DFT results

Q: What does DFT-r2SCAN give for tetragonal HfIr2Mg (space group #123)?
A: The resistivity–mean free path product along the worst axis is 308 ×10⁻¹⁶ Ω m².

Q: What does DFT-r2SCAN give for rhombohedral BiHf2P (space group #160)?
A: The resistivity–mean free path product along the worst axis is 138 ×10⁻¹⁶ Ω m².

Task: estimate the DFT-r2SCAN result for tetragonal PtSc4Zn3 (space group #123).
Answer: resistivity–mean free path product along the worst axis 15.1 ×10⁻¹⁶ Ω m²

Q: What does DFT-r2SCAN give for orthorhombic LuPt2Th (space group #38)?
A: The resistivity–mean free path product along the worst axis is 20.5 ×10⁻¹⁶ Ω m².

Task: estimate the DFT-r2SCAN result for HfZr2TiO (space group P4/mmm).
Answer: resistivity–mean free path product along the worst axis 11.1 ×10⁻¹⁶ Ω m² and degree of spin polarization of the current -2 %

Q: What does DFT-r2SCAN give for monoclinic CuGa2Y2 (space group #12)?
A: The resistivity–mean free path product along the worst axis is 44.1 ×10⁻¹⁶ Ω m².

Task: estimate the DFT-r2SCAN result for tetragonal Al12Mg3Zn (space group #123).
Answer: resistivity–mean free path product along the worst axis 9.22 ×10⁻¹⁶ Ω m²

Q: What does DFT-r2SCAN give for hexagonal Ga3Mg6Sr2 (space group #189)?
A: The resistivity–mean free path product along the worst axis is 32.5 ×10⁻¹⁶ Ω m².

Q: What does DFT-r2SCAN give for monoclinic CrZr5 (space group #12)?
A: The resistivity–mean free path product along the worst axis is 23.0 ×10⁻¹⁶ Ω m².

Task: estimate the DFT-r2SCAN result for orthorhombic SnY2Zn3 (space group #69).
Answer: resistivity–mean free path product along the worst axis 23.8 ×10⁻¹⁶ Ω m² and degree of spin polarization of the current 7 %

Task: estimate the DFT-r2SCAN result for tetragonal Ag3Pd4Sc (space group #139).
Answer: resistivity–mean free path product along the worst axis 20.7 ×10⁻¹⁶ Ω m²

Task: estimate the DFT-r2SCAN result for orthorhombic B3Co8Ge2 (space group #59).
Answer: resistivity–mean free path product along the worst axis 73.7 ×10⁻¹⁶ Ω m²